Simulation summary

- orthorhombic GaAl₂As₃ in Immm: GFN1-xTB (tight binding) (remark: without LO-TO splitting) highest zone-center phonon 240 cm-1
- 4H-SiC, +1.5% (10-10) biaxial strain: DFT-r2SCAN lattice constant c 10.22 Å, density 3.143 g/cm³, mean distance to the nearest neighbour 1.889 Å, shortest distance from Si to its first shell of neighbours 1.888 Å, longest distance from Si to its first shell of neighbours 1.919 Å, strain normal to the (10-10) plane -0.427 % [experimental value: unstrained SiC (4H, P63mc): a = 3.073, c = 10.053 Å (300 K, X-ray diffraction); unstrained SiC (mixed 4H and 6H, P63mc): density 3.21 g/cm³ (ceramic, sintered with 1.5 wt% C added, about 0.6 wt% O in powder)]
- monoclinic Mg₂Ta₂O₇ in C2/m: DFT-HSE06 lowest optical phonon at the zone centre (negative if imaginary) 34.50 cm⁻¹
- tetragonal Rb₂Li₂OBr₂ in I4/mmm: revTPSS volume 24.7 Å³/atom
- Cd2ZnS2Te in I-4m2: DFT (LDA) electron effective mass 0.09 m_e
- tetragonal FeAu₂Sb in I4/mmm: DFT-PBEsol (remark: not the ground state) density of states within about 0.2 eV of the Fermi level 1.107 states/eV per atom, mean Fermi velocity 2.952 10⁵ m/s, spin polarisation near the Fermi level -61.53 %, elastic constant C11 117.2 GPa, elastic constant C12 144.8 GPa, elastic constant C13 106.3 GPa
- rhombohedral ordered CaS₀.₅Se₀.₅ in R-3m, uniaxial strain ε = -1.5% along [0001]: DFT-r2SCAN mean transverse strain 0.400 %
- tetragonal HfCuSi₂ in P4/nmm, -1.2% (001) biaxial strain: DFT-r2SCAN lowest optical phonon at the zone centre (negative if imaginary) 109.4 cm⁻¹
- hexagonal Ti₆AlSb₂ in P-62m: r2SCAN+SOC volume 18.3 Å³/atom
- tetragonal ZnIn₂ZrN₄ in I-4: evGW@r2SCAN computed smallest direct gap 3.032 eV
- tetragonal NaBVO₄ in I-4: DFT-r2SCAN formation energy -2.46 eV/atom
- tetragonal CuGa₂AsS₂ in I-4m2, uniaxial strain ε = -1% along [100]: PET-MAD-S 1.6+D3(BJ) (machine-learned potential) (remark: without LO-TO splitting) highest zone-center phonon 345 cm-1
- orthorhombic AgGaSSe in I2₁2₁2₁: PET-OMat-S (machine-learned potential) mean lattice thermal conductivity at 300 K 0.939 W/(m K), mean lattice thermal conductivity at 300 K with a single isotope of each element 0.943 W/(m K)
- Zr4GeSi in I422: BLYP density of states within about 0.4 eV of the Fermi level 0.613 states/eV per atom
- monoclinic CsMgInBr₂Cl₄ in C2: DFT-r2SCAN lowest optical phonon at the zone centre (negative if imaginary) 36.20 cm⁻¹, mean electronic relative permittivity 2.643, long-wavelength refractive index (mean over directions) 1.626
- tetragonal CoPt in P4/nmm: PBEsol+DMFT largest lasting moment of a d shell in the paramagnet 1.174 μB, largest instantaneous moment of a d shell 1.752 μB, mass enhancement of the quasiparticles 2.730
- orthorhombic BaN₆ in Fddd: DFT-r2SCAN formation energy -0.23 eV/atom [experimental value: BaN6 (P21/m): formation enthalpy -5.3 kcal/mol]
- β-WP₂: AM05 density of states within about 0.2 eV of the Fermi level 0.179 states/eV per atom
- L10 AuCu in P4/mmm, uniaxially strained by -2.4% along [001], zero transverse strain: revTPSS (remark: doubtful) mean Fermi velocity 9.575 10⁵ m/s
- tetragonal Rb₂ZnCl₄ in I4/mmm: DFT-r2SCAN electron effective mass 0.53 m_e
- tetragonal SrIr₂As₂ in I4/mmm: AM05 computed band gap 0.00 eV
- orthorhombic CaMgAu₂Ga in F222: DFT-PBEsol density of states within about 0.4 eV of the Fermi level 0.444 states/eV per atom, highest zone-centre vibration of the computed cell 274.5 cm⁻¹
- rhombohedral Ba₂AuN in R3m: DFT-HSE06 volume 28.4 Å³/atom
- monoclinic Ca₂NbN₃ in C2/c: HSEsol computed band gap 2.01 eV